First-principles data

Q: What does r²SCAN+rVV10 give for monoclinic ZrO₂ (P21/c) alloyed with Ti at 6.25% of the metal sites (epitaxially strained to the (001) plane of the polar phase at +1% biaxial strain, in its own lowest-energy orientation, single Zr₃₀Ti₂O₆₄ SQS)?
A: The average effective coordination number of Ti is 5.7, the d_mean(Ti), bond length is 2.018 angstrom, the average effective coordination number of Zr is 6.8, the d_mean(Zr), bond length is 2.149 angstrom, the average effective coordination number of O is 3.4 and the d_mean(O), bond length is 2.140 angstrom.